Within r²SCAN, Ti8FeCo2 [C2/m] is found to have a plasma energy ħω_p of 2.35 eV, an RMS Fermi velocity of 2.33 ×10⁵ m/s, an interconnect figure of merit ρλ of 22.3 ×10⁻¹⁶ Ω m², a lowest plasma frequency ω_p of 1.89 eV, an ω_p,max of 3.02 eV and a figure of merit ρλ along the optimal transport axis of 13.5 ×10⁻¹⁶ Ω m².

LiYb2F7 [Cmm2] was studied in r²SCAN shifted to the HSE06 gap, where its refractive index at 589 nm for light polarized along a equals 1.36, its refractive index n_b at 589 nm equals 1.37 and its n (E ∥ c, λ = 589 nm) equals 1.37.

Pt6GaSb [P4/mmm] was studied in r²SCAN, where its formation energy from the elements equals -0.33 eV/atom.

Within r²SCAN, Sc3Cu3Sb4 [I-43d] is found to have an energy above the convex hull of 50 meV/atom, an energy of cohesion of 4.02 eV/atom, a calculated density of 6.75 g/cm3 and a ΔH_f (incl. SOC) of -0.620 eV/atom.